Q: What does r2SCAN ΔSCF give for an O atom (bonded to 3 Al at 1.70 to 1.86 Å; 2.7 Å from the defect's centre; 3.3 Å into the amorphous Al2O3 from the electrode's outer plane) at interstitial O (1.4 Å outside the electrode's outer plane) in a stack of W(110)/a-Al2O3/W(110) (+6.2 O/nm²) (remark: atoms' shifts narrowly missed their lab check; one small model of the interface; the stack has a lower, rebuilt form)?
A: The core-level O 1s binding-energy shift (relative to the same atom without the defect) is -0.33 eV.

Q: What does PBEsol ΔSCF on r2SCAN geometries give for Al on Zr's site next to Y on Zr's site in monoclinic ZrO2 in P21/c (charge -2, atom: O with 1 Al at 1.87 Å, 1 Zr at 2.08 Å and 1 Y at 2.25 Å, 1.9 Å from the defect) (remark: such values missed their lab check)?
A: The core-level O 1s binding-energy shift (relative to the same site in the perfect crystal) is -0.80 eV and the core-level O 1s binding-energy shift (relative to the mean over O's sites in the perfect crystal) is -1.03 eV.

Q: What does PBEsol ΔSCF on r2SCAN+rVV10 geometries give for an O atom (bonded to C, and to Hf of the surface) of intact adsorbed HCOOH on hydroxylated monoclinic (-111) HfO2 with surface densities of 2.3 × 10¹⁴ cm⁻² terminal OH, 2.3 × 10¹⁴ cm⁻² bridging OH and 2.3 × 10¹⁴ cm⁻² H2O (surface concentration Γ = 0.76 nm⁻²) (remark: not checked against measurements; at best metastable, as a reacted form is lower)?
A: The core-level O 1s binding-energy shift (relative to O bonded to C in gaseous HCOOH) is -1.57 eV.

Q: What does LAK ΔSCF on r2SCAN geometries give for an O atom (of a hydroxyl; neighbours Ga at 2.01 Å (which has 5 O), Zn at 2.02 Å (5 O), Ga at 2.21 Å (5 O); H at 0.976 Å; 0.98 Å from the defect) at two interstitial H from a split H2 (charge 0; as one H on metal and a hydroxyl; the metals nearest to either H are Zn at 1.6 Å, Ga at 2.4 Å, Zn at 2.5 Å, Ga at 2.6 Å and Zn at 2.7 Å) in a-InGaZnO4 (low density, 5.53 g/cc) (remark: a learned potential made the glass)?
A: The core-level O 1s binding-energy shift (relative to its element's mean in the defect-free film) is 1.49 eV.

Q: What does r2SCAN ΔSCF give for Si on Y's site next to Zr on Y's site in cubic Y2O3 in Ia-3 (charge -2, on the Y site with 6 O at 2.25 to 2.33 Å and the Y site with 6 O at 2.28 Å, atom: O with 1 Zr at 1.95 Å and 2 Y at 2.19 to 2.35 Å, 2.0 Å from the defect) (remark: such values missed their lab check)?
A: The core-level O 1s binding-energy shift (relative to the perfect crystal) is -1.12 eV, the initial-state part of the O 1s shift (relative to the perfect crystal) is -0.92 eV and the final-state (screening) part of the O 1s shift (relative to the perfect crystal) is -0.20 eV.

Q: What does PBEsol ΔSCF on HSE06 geometries give for an O atom (bonded to 1 Zn at 1.90 Å, 1 Mg at 1.96 Å and 1 In at 2.07 Å; bonded to the added Mg; 2.1 Å into the amorphous InGaZnO4 from the interface) at Mg on Ga's site with added H (charge 0; 3.3 Å into the amorphous InGaZnO4 from the interface) in a stack of a-SiO2/a-InGaZnO4 stack (model 2) (remark: atoms' shifts narrowly missed their lab check; one small model of the interface)?
A: The core-level O 1s binding-energy shift (relative to the same atom without the defect) is -0.59 eV, the initial-state part of the O 1s shift (relative to the same atom without the defect) is -0.59 eV and the final-state (screening) part of the O 1s shift (relative to the same atom without the defect) is 0.00 eV.

Q: What does PBEsol ΔSCF on r2SCAN+rVV10 geometries give for an O atom (bonded to Mo, and to Si of the surface; O-Mo 1.83 Å, O-surface Si 1.74 Å) of intact adsorbed MoO2Cl2 on bare Si(100), with buckled dimers (p(2×2)) (coverage 0.85 per nm²) (remark: not checked against measurements; at best metastable, as a reacted form is lower; less sure, as electrons probably drifted into a level that the hole pulls down)?
A: The core-level O 1s binding-energy shift (relative to O bonded to Mo in gaseous MoO2Cl2) is -2.07 eV.

Task: estimate the PBEsol ΔSCF on r2SCAN+rVV10 geometries result for an O atom (bonded to 2 Ge of the surface) of adsorbed atomic O on clean Ge(100)-p(2×2) with buckled dimers (surface concentration Γ = 0.78 nm⁻²) (remark: not checked against measurements; a bond of the surface opens).
Answer: core-level O 1s binding-energy shift (relative to O bonded to 2 H in gaseous H2O) -5.03 eV

Task: estimate the PBEsol ΔSCF on r2SCAN+rVV10 geometries result for an O atom (in C2H3O2; bonded to C, and to Al of the surface) of reacted acetic acid (split into C2H3O2 (on Al) and H (on O)) on bare a-Al2O3 surface (surface concentration Γ = 0.90 nm⁻²) (remark: not checked against measurements; one small patch, and a learned potential made the glass; other products may be lower).
Answer: core-level O 1s binding-energy shift (relative to O bonded to C in gaseous AcOH) -0.19 eV

Task: estimate the LAK ΔSCF on r2SCAN geometries result for an O atom (of a hydroxyl; neighbours Zn at 2.07 Å (which has 4 O), In at 2.14 Å (5 O); H at 0.994 Å; 0.99 Å from the defect) at interstitial H (charge -1; as a hydroxyl; nearest metals Zn at 2.5 Å, In at 2.6 Å, In at 2.9 Å, In at 2.9 Å and In at 3.0 Å) in a-In-Zn-O (cation ratio In:Zn = 5:1) (remark: a learned potential made the glass; it may ionize in a larger cell; metals trap two of the electrons, and in HSE06 such forms are almost never as stable as charge +1; without the cell's charged background, about 0.2 eV higher per unit of positive charge).
Answer: core-level O 1s binding-energy shift (relative to its element's mean in the defect-free film) 0.97 eV

Q: What does HSE06 ΔSCF on r2SCAN geometries give for an O atom (of a hydroxyl; neighbours Ga at 1.83 Å (which has 4 O), Ga at 1.92 Å (3 O); H at 1.054 Å; 1.05 Å from the defect) at interstitial H (charge -1; as a hydroxyl; nearest metals Ga at 2.3 Å, Ga at 2.4 Å, Ga at 2.6 Å, Ga at 2.7 Å and Zn at 3.1 Å) in a-Ga-Zn-O (cation ratio Ga:Zn = 5:1) (remark: a learned potential made the glass; metals trap two of the electrons; without the cell's charged background, about 0.2 eV higher per unit of positive charge)?
A: The core-level O 1s binding-energy shift (relative to its element's mean in the defect-free film) is 0.81 eV.

Task: estimate the PBEsol ΔSCF on r2SCAN+rVV10 geometries result for a surface O atom (bonded to H and 2 La, and to Zr of the adsorbate; level with the adsorbate-free surface's top heavy atom) beside the adsorbed product of the step O-H* + O-Zr(NEtMe)3* → (O)2Zr(NEtMe)2* + HNEtMe (earlier: Zr(NEtMe)4 binds at O-H and loses NEtMe as HNEtMe) on hydroxyl-terminated hexagonal La2O3(0001) with a surface OH density of 10.0 nm⁻² (surface concentration Γ = 0.83 nm⁻²) (remark: its lab check passed, but had no case like this; one of several forms of this termination; the surface is metastable, as it has a lower form; the substrate's O line converged slowly; the product may have lower forms; a little less sure, as it converged slowly).
Answer: core-level O 1s binding-energy shift (relative to the substrate's own line) 2.46 eV

Task: estimate the r2SCAN ΔSCF result for an O atom (of a hydroxyl; neighbours Zn at 2.04 Å (which has 4 O), Zn at 2.11 Å (5 O), Zn at 2.14 Å (4 O); H at 0.974 Å; 0.97 Å from the defect) at interstitial H (charge -1; as a hydroxyl; nearest metals Zn at 2.4 Å, Zn at 2.5 Å, Zn at 2.6 Å, Zn at 2.8 Å and In at 3.3 Å) in amorphous In-Zn oxide (In:Zn = 1:1) (remark: a learned potential made the glass; it may ionize in a larger cell; metals trap two of the electrons, and in HSE06 such forms are almost never as stable as charge +1; without the cell's charged background, about 0.2 eV higher per unit of positive charge).
Answer: core-level O 1s binding-energy shift (relative to its element's mean in the defect-free film) 0.98 eV

Q: What does PBEsol ΔSCF on HSE06 geometries give for an O atom (bonded to 1 Zn at 1.91 Å and 2 In at 2.04 to 2.14 Å; 5.2 Å from the defect's centre; 5.3 Å into the amorphous InGaZnO4 from the interface) at a Ga vacancy with added 2 H (charge +2; spin moment 1 μB; 2.3 Å into the amorphous InGaZnO4 from the interface) in a stack of HfO2 on InGaZnO4 (both amorphous) (remark: atoms' shifts narrowly missed their lab check; one small model of the interface; the mean of any spin-split line; includes a wider rearrangement of the stack; atoms move off their sites)?
A: The core-level O 1s binding-energy shift (relative to the same atom without the defect) is 0.01 eV.

Q: What does r2SCAN ΔSCF on HSE06 geometries give for an O atom (bonded to 2 Si at 1.64 Å with an angle of 122°; 6.2 Å from the defect's centre; 3.8 Å into the amorphous SiO2 from the interface) at interstitial H (charge +1; 0.1 Å into the amorphous SiO2 from the interface) in a stack of (11-20) 4H-SiC with a nitrided SiO2 dielectric (remark: atoms' shifts narrowly missed their lab check; one small model of the interface)?
A: The core-level O 1s binding-energy shift (relative to the same atom without the defect) is 0.35 eV.

Task: estimate the LAK ΔSCF on r2SCAN geometries result for an added O atom (bonded to 2 Hf at 1.95 to 2.03 Å and 1 Ti at 2.01 Å; 1.9 Å into the amorphous HfO2 from the electrode's outer plane) at interstitial O (1.9 Å into the amorphous HfO2 from the electrode's outer plane) in a stack of TiN(001)/amorphous HfO2/TiN(001) (remark: atoms' shifts narrowly missed their lab check; one small model of the interface; the stack has a lower, rebuilt form; includes a wider rearrangement of the stack; atoms move off their sites; the shift's zero is unsure by a few tenths of an eV).
Answer: core-level O 1s binding-energy shift (relative to the mean line 3 to 5.5 Å from the metal in the amorphous HfO2 without the defect) -0.57 eV

Task: estimate the HSE06 ΔSCF result for an O atom (bonded to 2 Si at 1.58 to 1.61 Å with an angle of 147°; 3.0 Å from the defect's centre; 2.6 Å into the amorphous Si2N2O from the interface) at a Si dangling bond (backed by two N and one O) with added F (charge 0; 3.2 Å into the amorphous Si2N2O from the interface) in a stack of Si(001) with an overlayer of Si2N2O (remark: atoms' shifts narrowly missed their lab check; one small model of the interface).
Answer: core-level O 1s binding-energy shift (relative to the mean line inside the amorphous Si2N2O without the defect) -0.16 eV

Task: estimate the HSE06 ΔSCF result for an O atom (bonded to 3 Ga at 1.89 to 1.93 Å; 2.5 Å from the defect's centre; 6.1 Å into the β-Ga2O3 from the other interface) at an O vacancy (charge +2; 6.0 Å into the β-Ga2O3 from the interface) in a stack of amorphous Al2O3 film on a β-Ga2O3(-201) substrate (remark: atoms' shifts narrowly missed their lab check; one small model of the interface; the glass has partly ordered).
Answer: core-level O 1s binding-energy shift (relative to the mean line inside the β-Ga2O3 without the defect) 0.87 eV

Task: estimate the HSE06 ΔSCF result for an O atom (bonded to 3 Zr at 2.00 to 2.39 Å; 1.6 Å from the defect's centre; 2.0 Å into the amorphous ZrO2 from the interface) at an O vacancy (charge +1; spin moment 1 μB; 2.8 Å into the amorphous ZrO2 from the interface) in a stack of ZrO2 on SiO2 (both amorphous) (remark: atoms' shifts narrowly missed their lab check; one small model of the interface; the mean of any spin-split line; includes a wider rearrangement of the stack; atoms move off their sites).
Answer: core-level O 1s binding-energy shift (relative to the mean line inside the amorphous ZrO2 without the defect) -0.23 eV

Task: estimate the LAK ΔSCF on r2SCAN geometries result for an O atom (neighbours Ga at 1.87 Å (which has 5 O), In at 2.04 Å (4 O), In at 2.07 Å (6 O); 2.73 Å from the defect) at interstitial H (charge -1; as H on metal; nearest metals Ga at 1.6 Å, In at 2.0 Å, In at 3.3 Å, Ga at 3.4 Å and Ga at 3.5 Å) in amorphous In-Ga oxide (In:Ga = 1:5) (remark: not checked against measurements; a learned potential made the glass; usually not the lowest form at this charge; without the cell's charged background, about 0.2 eV higher per unit of positive charge).
Answer: core-level O 1s binding-energy shift (relative to its element's mean in the defect-free film) -0.28 eV

Task: estimate the HSE06 ΔSCF on r2SCAN geometries result for an O atom (neighbours Ga at 1.84 Å (which has 4 O), Ga at 1.88 Å (3 O), In at 2.17 Å (6 O); 2.49 Å from the defect) at an O vacancy (charge 0; the missing O was bonded to 1 In and 2 Ga; nearest metals Ga at 1.5 Å, In at 1.6 Å, Ga at 2.6 Å, Ga at 3.3 Å and In at 3.4 Å) in a-In-Ga-O (cation ratio In:Ga = 1:1) (remark: not checked against measurements; a learned potential made the glass).
Answer: core-level O 1s binding-energy shift (relative to its element's mean in the defect-free film) 0.03 eV

Task: estimate the LAK ΔSCF on r2SCAN geometries result for an O atom (neighbours Ga at 1.83 Å (which has 4 O), Zn at 1.92 Å (4 O), Zn at 1.92 Å (4 O); 3.45 Å from the defect) at an O vacancy (charge +2; the missing O was bonded to 4 Zn; nearest metals Zn at 2.2 Å, Zn at 2.5 Å, Zn at 2.6 Å, Ga at 3.3 Å and Ga at 3.6 Å) in a-InGaZnO (In:Ga:Zn = 1:1:2) (remark: not checked against measurements; a learned potential made the glass; without the cell's charged background, about 0.2 eV higher per unit of positive charge).
Answer: core-level O 1s binding-energy shift (relative to its element's mean in the defect-free film) 0.05 eV

Q: What does r2SCAN ΔSCF on HSE06 geometries give for an O atom (bonded to 1 W at 1.77 Å and 1 In at 2.19 Å with an angle of 147°; bonded to the added W; 0.6 Å into the bixbyite In2O3 from the interface) at W on In's site with added H (charge +3; spin moment 1 μB; at the interface) in a stack of amorphous Al2O3 on bixbyite In2O3(001) (remark: atoms' shifts narrowly missed their lab check; one small model of the interface; the mean of any spin-split line; includes a wider rearrangement of the stack)?
A: The core-level O 1s binding-energy shift (relative to the mean line inside the bixbyite In2O3 without the defect) is 2.01 eV.

Q: What does HSE06 ΔSCF give for an O atom (bonded to 1 Si at 1.68 Å and 2 Al at 1.89 to 1.91 Å; 2.6 Å from the defect's centre; 0.2 Å into the amorphous SiO2 from the interface) at an O vacancy with added H (charge +1; 1.1 Å into the amorphous Al2O3 from the interface) in a stack of Al2O3 on SiO2 (both amorphous) (remark: atoms' shifts narrowly missed their lab check; one small model of the interface)?
A: The core-level O 1s binding-energy shift (relative to the same atom without the defect) is 1.02 eV.

Task: estimate the HSE06 ΔSCF on r2SCAN geometries result for a Ti atom occupying an In lattice site complexed with a native O interstitial in c-In2O3 (charge -1, on the In site with 6 O at 2.13 to 2.23 Å, atom: O with 1 Ti at 1.81 Å and 2 In at 2.14 to 2.22 Å, part of the defect) (remark: such values missed their lab check).
Answer: core-level O 1s binding-energy shift (relative to the perfect crystal) -1.15 eV

Task: estimate the HSE06 ΔSCF result for an O atom (bonded to 2 Si at 1.63 to 1.64 Å with an angle of 130°; 0.2 Å from the defect's centre; 3.2 Å into the amorphous Si4O5N2 from the interface) at an N vacancy (charge 0; spin moment 1 μB; 3.0 Å into the amorphous Si4O5N2 from the interface) in a stack of Si4O5N2 on Si(001) (remark: atoms' shifts narrowly missed their lab check; one small model of the interface; the mean of any spin-split line; atoms move off their sites).
Answer: core-level O 1s binding-energy shift (relative to the same atom without the defect) 0.24 eV

Q: What does HSE06 ΔSCF give for an O atom (bonded to 2 Hf at 2.06 to 2.59 Å and 2 Zr at 2.07 to 2.15 Å; 2.8 Å from the defect's centre; 2.9 Å into the orthorhombic Hf0.5Zr0.5O2 from the interface) at an O vacancy (charge +1; spin moment 1 μB; 4.5 Å into the orthorhombic Hf0.5Zr0.5O2 from the interface) in a stack of orthorhombic Hf0.5Zr0.5O2(100) on amorphous SiO2 (remark: atoms' shifts narrowly missed their lab check; one small model of the interface; the alloy is an ordered stand-in; the mean of any spin-split line)?
A: The core-level O 1s binding-energy shift (relative to the mean line inside the orthorhombic Hf0.5Zr0.5O2 without the defect) is 0.34 eV.

Q: What does r2SCAN ΔSCF give for the O atom (of those within 4 Å) whose 1s level changes most at an O vacancy holding one H (charge +1) in a-InGaZnO (In:Ga:Zn = 3:1:2) (remark: not checked against measurements; a learned potential made the glass; without the cell's charged background, about 0.2 eV higher per unit of positive charge; some sites aren't minima in HSE06; some sites include a lasting rearrangement of the glass)?
A: The core-level O 1s binding-energy shift (relative to its element's mean in the defect-free film, mean over 21 sites) is 0.01 eV, the core-level O 1s binding-energy shift (relative to its element's mean in the defect-free film, lowest of 21 sites) is -0.83 eV and the core-level O 1s binding-energy shift (relative to its element's mean in the defect-free film, highest of 21 sites) is 0.71 eV.

Q: What does HSE06 ΔSCF give for an O atom (bonded to 2 Si at 1.61 to 1.68 Å with an angle of 148°; 3.4 Å from the defect's centre; 0.5 Å into the amorphous SiO2 from the interface) at a Si dangling bond (backed by two Si and one Ge) (charge -1; 0.6 Å into the Si0.75Ge0.25 from the interface) in a stack of nitrided SiO2/Si0.75Ge0.25(110) (strained to Si) (remark: atoms' shifts narrowly missed their lab check; one small model of the interface)?
A: The core-level O 1s binding-energy shift (relative to the same atom without the defect) is -0.57 eV.

Q: What does LAK ΔSCF on r2SCAN geometries give for an O atom (bonded to 3 Al at 1.73 to 1.90 Å; bonded to the added Al; 2.8 Å into the amorphous Al2O3 from the electrode's outer plane) at Al on Mo's site (1.0 Å outside the electrode's outer plane) in a stack of Mo(110)/a-Al2O3/Mo(110) (+6.2 O/nm²) (remark: atoms' shifts narrowly missed their lab check; one small model of the interface; the stack has a lower, rebuilt form)?
A: The core-level O 1s binding-energy shift (relative to the same atom without the defect) is 0.62 eV.

Task: estimate the r2SCAN ΔSCF result for a hydroxyl's O at an O vacancy holding two H (charge +2) in a-In-Ga-O (cation ratio In:Ga = 3:1) (remark: a learned potential made the glass; without the cell's charged background, about 0.2 eV higher per unit of positive charge; some sites include a lasting rearrangement of the glass).
Answer: core-level O 1s binding-energy shift (relative to its element's mean in the defect-free film, mean over 8 sites) 1.69 eV, core-level O 1s binding-energy shift (relative to its element's mean in the defect-free film, lowest of 8 sites) 1.14 eV, core-level O 1s binding-energy shift (relative to its element's mean in the defect-free film, highest of 8 sites) 2.41 eV, core-level O 1s binding-energy shift (relative to its element's mean in the defect-free film, mean over the 4 sites where it's bonded to 2 In and 1 Ga) 1.78 eV and core-level O 1s binding-energy shift (relative to its element's mean in the defect-free film, mean over the 3 sites where it's bonded to 3 In) 1.56 eV

Q: What does HSE06 ΔSCF on r2SCAN geometries give for an O atom (neighbours Zn at 1.98 Å (which has 4 O), In at 2.05 Å (4 O), In at 2.22 Å (6 O); 2.28 Å from the defect) at an O vacancy (charge +2; the missing O was bonded to 3 In and 1 Zn; nearest metals Zn at 2.1 Å, In at 2.2 Å, In at 2.4 Å, In at 2.6 Å and In at 3.5 Å) in a-InGaZnO (In:Ga:Zn = 2:1:3) (remark: not checked against measurements; a learned potential made the glass; includes a lasting rearrangement of the glass; without the cell's charged background, about 0.2 eV higher per unit of positive charge)?
A: The core-level O 1s binding-energy shift (relative to its element's mean in the defect-free film) is 0.42 eV.